Calculated properties

## F diffusion along the Σ13 (510)[001] symmetric tilt grain boundary in bcc W
RPBE results
remark: the same calculation in r2SCAN missed its lab check
segregation energy referenced to the solute's lowest-energy site in bulk W (negative values favor segregation): -3.36 eV

## monoclinic gallium(III) oxide, palladium atom occupying a gallium lattice site, charge 0, spin 1/2, on the Ga site with 6 O at a mean 2.00 Å, about C1 symmetry, nucleus: O with 3 Ga at 1.85 to 2.02 Å and 1 Pd at 2.23 Å, 2.23 Å from the atom with the most spin
HSE06 results
p-orbital spin population in the atom's PAW sphere: 0.100 electrons

## amorphous phase of In-Ga-Zn-O with 4:1:1 cation stoichiometry, O atom (bonded to 3 In; 3.45 Å from the defect) at interstitial H (charge -1; as a hydroxyl; nearest metals In at 2.6 Å, In at 2.7 Å, In at 2.8 Å, Zn at 3.2 Å and In at 3.2 Å)
LAK on r²SCAN geometries results
remark: such values missed their lab check; a learned potential made the glass; it may ionize in a larger cell; metals trap two of the electrons, and in HSE06 such forms are almost never as stable as charge +1
¹⁷O quadrupolar coupling constant C_Q: 4.49 MHz

## amorphous In-Ga-O with In:Ga = 2:1, O atom (bonded to 3 In and 1 Ga; 2.57 Å from the defect) at an O vacancy with one H 2.8 Å away (charge -1; as H on metal; the missing O was bonded to 2 In and 2 Ga; the metals nearest to the vacant site are In at 1.8 Å, Ga at 1.9 Å, In at 2.2 Å, Ga at 2.5 Å and Ga at 3.6 Å)
HSE06 on r²SCAN geometries results
remark: such values missed their lab check; a learned potential made the glass; metals trap two of the electrons, and in HSE06 such forms are almost never as stable as charge +1; includes a lasting rearrangement of the glass
¹⁷O quadrupolar coupling constant C_Q: -3.19 MHz